DFT results

AuAs4 [P21/c], (100) surface / learned potential, on a structure that it relaxed and DFT didn't / O adsorption energy from a machine-learned potential (structure relaxed with the same potential): 1.64 eV / E_ads(OOH) from MLIP relaxation: 4.15 eV / ΔE_O* − ΔE_OOH* (ML potential, structure optimized with the same potential): -2.52 eV
Rh2PdPt [R3m, rhombohedral], (0001) facet / PET-MAD, on a structure that it relaxed and DFT didn't / O adsorption energy from a machine-learned potential (structure relaxed with the same potential): 1.48 eV / E_ads(OH) from MLIP relaxation: 0.51 eV / ΔE_O* − ΔE_OH* (ML potential, structure optimized with the same potential): 0.97 eV